DFT results

1. tetragonal (P42/nmc) ZrO2 with Cr on 18.8% of the cation sites and compensating vacancies on 4.69% of the O sites, stress-free, one quasi-random Zr26Cr6O61 cell: r²SCAN (remark: not checked against measurements; the tetragonal cell is distorted, and is tetragonal only on average) orientationally averaged ε_∞ 5.17
2. Mn(NH3)2(OH)(H2O)2⁺ (aq), trigonal bipyramidal, sextet: B3LYP-D4/C-PCM with no outer waters manganese–ammonia bond length 2.206 angstrom, Mn–O(hydroxo) bond length 1.995 angstrom, manganese–water bond length 2.309 angstrom